DFT results

| Crystal | Symmetry | Method | Remark | Total magnetic moment per atom [μB per atom] |
|---|---|---|---|---|
| Ge7Ni16Zr6 | Fm-3m | DFT (r2SCAN) | - | 0.0 |
| Tl2HgSnSe4 | I-42m | DFT (r2SCAN) | - | 0.0 |
| SrSeO3 | Pnma | DFT-PBE | - | 0.0 |
| CrF4Sr | I4/mcm | hybrid DFT (HSE06) | - | 0.7 |
| B4CLaTa4 | Pmmn | DFT-PBE | - | 0.0 |
| CrLiSe2 | P-3m1 | r2SCAN+rVV10 | the magnetic order is undecided | 0.8 |
| BeAl2S4 | Fd-3m | DFT (r2SCAN) | - | 0.0 |
| cubic CuF6Zr | - | DFT (r2SCAN) | the magnetic order is undecided | 0.1 |
| As2CsNaPt | Cmcm | r2SCAN+rVV10 | - | 0.0 |
| Rb2Te2Zn | Ibam | DFT (r2SCAN) | - | 0.0 |
| MoO6Sr2Ta | P4/mbm | DFT (r2SCAN) | - | 0.0 |
| Na2CuMnF6 | P21/c | r2SCAN+U | - | 0.4 |
| YbIrB4 | Cmmm | DFT (r2SCAN) | - | 0.0 |
| Mn3O4Sr | Pmmm | r2SCAN+U | - | 0.0 |
| BCl4Tl | I41/amd | DFT (r2SCAN) | - | 0.0 |
| Chevrel Mo3Se4 | - | DFT-PBEsol | - | 0.0 |
| C4NiReTa4 | P4/nmm | DFT (r2SCAN) | - | 0.0 |
| AlAs2AuCs2 | Ibam | DFT (r2SCAN) | - | 0.0 |
| AgFe3O6 | C2/m | r2SCAN+U | - | 0.3 |
| Co8Ni4P5 | I4/m | DFT-PBE | - | 0.0 |
| Na2PtS3 | C2/m | hybrid DFT (HSE06) | - | 0.0 |
| HfSe3 | P21/m | HSE06+D3 | - | 0.0 |
| LiO3Os | R-3c | DFT (r2SCAN) | - | 0.0 |
| GeTeY | P4/nmm | r2SCAN+rVV10 | - | 0.0 |
| Ag2Br6Ti | R3 | r2SCAN+rVV10 | - | 0.0 |
| Br4NbOTl | P4 | r2SCAN+rVV10 | - | 0.0 |
| Sr2IrNbO6 | C2/m | DFT (r2SCAN) | - | 0.0 |
| Ca2MgP2 | Pmc21 | hybrid DFT (HSE06) | - | 0.0 |
| Mg3SbAs | Cmmm | r2SCAN+rVV10 | - | 0.0 |
| Mg2NiRu3Sn2 | Pn-3m | DFT (r2SCAN) | - | 0.1 |
| In3Lu | Pm-3m | DFT (r2SCAN) | - | 0.0 |
| Rb3SeBr | R-3m | DFT (r2SCAN) | - | 0.0 |